First-principles data

OH-terminated amorphous InGaZnO4 (6.9 OH nm⁻²), Ga atom (in C2H6GaO; bonded to C and O, and to 2 O of the surface) of the adsorbed product of the step O-GaEt2* + H2O → O-GaEt(OH)* + C2H6 (earlier: GaEt3 binds at O-H and loses Et as C2H6), coverage 0.86 per nm²
functional: r2SCAN ΔSCF on r2SCAN+rVV10 geometries
remark: not checked against measurements; one small patch, and a learned potential made the glass; the surface is metastable, as it has a lower form; the product may have lower forms
core-level Ga 2p3/2 binding-energy shift (relative to Ga bonded to 3 C in gaseous GaEt3): -0.44 eV
initial-state part of the Ga 2p3/2 shift (relative to Ga bonded to 3 C in gaseous GaEt3): 0.16 eV
final-state (screening) part of the Ga 2p3/2 shift (relative to Ga bonded to 3 C in gaseous GaEt3): -0.60 eV

bare GaN(10-10), surface Ga atom (bonded to 3 N, and to C of the adsorbate; 0.2 Å above the adsorbate-free surface's top heavy atom) beside reacted SiMe3(NMe2) (split into C4H12NSi (on Ga and N) and CH3 (on Ga)), coverage 1.01 per nm²
functional: r2SCAN ΔSCF on r2SCAN+rVV10 geometries
remark: its lab check passed, but had no case like this; other products may be lower
core-level Ga 2p3/2 binding-energy shift (relative to the substrate's own line): 0.38 eV
initial-state part of the Ga 2p3/2 shift (relative to the substrate's own line): 0.25 eV
final-state (screening) part of the Ga 2p3/2 shift (relative to the substrate's own line): 0.13 eV

bare GaAs(110), surface Ga atom (bonded to 3 As, and to O of the adsorbate; 0.5 Å below the adsorbate-free surface's top heavy atom; one of 2 alike) beside reacted O3 (split into O2 (on As and Ga) and O (on Ga)), coverage 0.74 per nm²
functional: r2SCAN ΔSCF on r2SCAN+rVV10 geometries
remark: its lab check passed, but had no case like this; other products may be lower
core-level Ga 2p3/2 binding-energy shift (relative to the substrate's own line): 0.19 eV
initial-state part of the Ga 2p3/2 shift (relative to the substrate's own line): -0.19 eV
final-state (screening) part of the Ga 2p3/2 shift (relative to the substrate's own line): 0.38 eV

pristine (010) facet of β-phase Ga2O3, surface Ga atom (bonded to 3 O, and to N of the adsorbate; 0.1 Å above the adsorbate-free surface's top heavy atom) beside the adsorbed product of the step SiMe3(NMe2) → SiMe3* + NMe2*, coverage 0.73 per nm²
functional: HSE06 ΔSCF on r2SCAN+rVV10 geometries
remark: its lab check passed, but had no case like this; the surface is metastable, as it has a lower form; the product may have lower forms
core-level Ga 2p3/2 binding-energy shift (relative to the substrate's own line): 0.59 eV